DFT results

crystal & space group & system & method & remark & result \\
\hline
D019 Ti$_{3}$Sn & - & (10-11) slab, 6.9 Å film & r2SCAN & - & work function 3.48 eV \\
Mg$_{2}$CdY$_{3}$Cu$_{3}$ & #38 & - & PBEsol & - & bulk modulus 70 GPa \\
Ag$_{4}$Al & #87 & (110) slab, 9.0 Å film & r2SCAN+D4 & doubtful & work function 4.00 eV \\
PtPd$_{3}$P & #12 & substitutional Zn impurity at the Pt site, 1 in 6 & HSE06 & - & substitution energy -0.28 eV \\
BaMnFeAs$_{2}$ & #119 & - & HSE06 & - & density of states within about 0.2 eV of the Fermi level 0.225 states/eV per atom; spin polarisation near the Fermi level 93.39 %; largest spin moment on one atom 4.156 μB \\
ScTiNi & #189 & - & PBEsol & - & bulk modulus 117 GPa \\
Hf$_{3}$NbS$_{8}$ & #164 & neutral Nb interstitial, 36-atom cell, from the pure elements & PET-OMAD-S (machine-learned potential) & doubtful: it includes the strain energy of another functional's geometry & formation energy -1.52 eV \\
Li$_{2}$TlAsS$_{4}$ & #121 & (100) slab, 13.2 Å film & HSE12+SOC & - & theoretical band gap 2.83 eV \\